Computed values

Mn2TaGa (P4/mmm)
functional: DFT (r2SCAN)
plasma energy: 3.07 eV
v<sub>F</sub>,rms: 2.99 ×10⁵ m/s
bulk resistivity × electron mean free path: 16.7 ×10⁻¹⁶ Ω m²
min. plasma freq.: 1.41 eV
ω<sub>p</sub>,max: 3.62 eV
best-axis ρλ: 12.2 ×10⁻¹⁶ Ω m²